Formula; Symmetry; Case; Theory; Remark; Result
monoclinic HfO2; P2_1/c; vacant oxygen site, on the O site with 4 Hf neighbours at a mean 2.20 Å, net spin 1 μB at charge -1 and 2 μB at charge -2; DD-r2SCAN; "the spin is unsure; the host also self-traps holes; such values missed their lab check"; emission FWHM at 0 K for hole capture in charge state -2 0.45 eV
InGaZnO4; P2/m; N on O's site, with its cations ordered, on the O site with 2 Ga + 2 Zn neighbours at a mean 2.03 Å, net spin 1 μB at charge 0 and 0 μB at charge -1; r2SCAN meta-GGA; such values missed their lab check; emission FWHM at 0 K for hole capture in charge state -1 0.38 eV
zinc oxide (ZnO); -; vacant zinc site, net spin 3 μB at charge +1 and 2 μB at charge 0; r2SCAN meta-GGA; "one charge would lose its carrier to a band; depends on the cell's size; such values missed their lab check"; PL band width W(0 K) for electron capture by the +1 state 0.29 eV
4H-SiC; P63mc; Mo on Si's site, on the quasi-cubic site of Si, net spin 0 μB at charge +2 and 1 μB at charge +1; r2SCAN meta-GGA; such values missed their lab check; PL band width W(0 K) for electron capture by the +2 state 0.38 eV
Ge; -; carbon-vacancy complex, net spin 2 μB at charge -2 and 1 μB at charge -3; HISS; "the spin is unsure; such values missed their lab check"; emission FWHM at 0 K for hole capture in charge state -3 0.06 eV
Si; -; substitutional nickel, net spin 0 μB at charge 0 and 1 μB at charge -1; r2SCAN meta-GGA; "the spin is unsure; such values missed their lab check"; PL band width W(0 K) for electron capture by the 0 state 0.09 eV
monoclinic ZrO2; P21/c; Mo on Zr's site, net spin 1 μB at charge +1 and 2 μB at charge 0; HISS; such values missed their lab check; PL band width W(0 K) for electron capture by the +1 state 0.63 eV
aluminum nitride (AlN); -; carbon at an interstitial site, net spin 1 μB at charge -1 and 0 μB at charge -2, in a metastable form at charge -1; r2SCAN meta-GGA; such values missed their lab check; emission FWHM at 0 K for hole capture in charge state -2 0.58 eV
quartz (O2Si); P3_221; oxygen–silicon divacancy, net spin 0 μB at charge +2 and 1 μB at charge +1, in a metastable form at charge +1; HSE06 hybrid DFT; "one charge is never the lowest (negative U); an unsure charge correction; such values missed their lab check"; emission FWHM at 0 K for hole capture in charge state +1 0.70 eV
beta-Si3N4; P63/m; Rh on Si's site, net spin 1 μB at charge -4 and 0 μB at charge -5; HSE06 hybrid DFT; "an unsure charge correction; such values missed their lab check"; emission FWHM at 0 K for hole capture in charge state -5 0.53 eV
HfZrO4; Pc; W on Hf's site, net spin 1 μB at charge -5 and 0 μB at charge -6; HSE06 hybrid DFT; "one charge is never the lowest (negative U); the same atoms are lower as another defect; a lower electronic state was found; an unsure charge correction; the host also self-traps holes; such values missed their lab check"; emission FWHM at 0 K for hole capture in charge state -6 0.42 eV
α-Al2O3; -; phosphorus-on-oxygen substitution, net spin 1 μB at charge 0 and 0 μB at charge -1; DD-r2SCAN; such values missed their lab check; "PL band width W(0 K) for electron capture by the 0 state 0.74 eV; emission FWHM at 0 K for hole capture in charge state -1 0.73 eV"
monoclinic Ga2O3; -; carbon at an interstitial site, net spin 0 μB at charge +2 and 1 μB at charge +1; HSE06 hybrid DFT; "one charge is never the lowest (negative U); the host also self-traps holes; such values missed their lab check"; emission FWHM at 0 K for hole capture in charge state +1 0.63 eV
zinc-blende Si0.5Ge0.5; F-43m; nitrogen-on-silicon substitution, an ordered alloy, net spin 1 μB at charge 0 and 0 μB at charge -1, in a metastable form at charge -1; r2SCAN meta-GGA; "the same atoms are lower as another defect; such values missed their lab check"; "PL band width W(0 K) for electron capture by the 0 state 0.07 eV; emission FWHM at 0 K for hole capture in charge state -1 0.07 eV"
gallium nitride (GaN); -; copper-on-gallium substitution, net spin 1 μB at charge -1 and 0 μB at charge -2; r2SCAN meta-GGA; such values missed their lab check; emission FWHM at 0 K for hole capture in charge state -2 0.37 eV
C; Fd-3m; vacancy, net spin 0 μB at charge 0 and 1 μB at charge -1, in a metastable form at charge -1; HISS; "the spin is unsure; may be a broken-symmetry spin state; such values missed their lab check"; "PL band width W(0 K) for electron capture by the 0 state 0.23 eV; emission FWHM at 0 K for hole capture in charge state -1 0.25 eV"
HfO4Si; I4_1/amd; vacant silicon site, net spin 2 μB at charge -2 and 1 μB at charge -3; DD-r2SCAN; "one charge is never the lowest (negative U); the spin is unsure; such values missed their lab check"; "PL band width W(0 K) for electron capture by the -2 state 0.56 eV; emission FWHM at 0 K for hole capture in charge state -3 0.55 eV"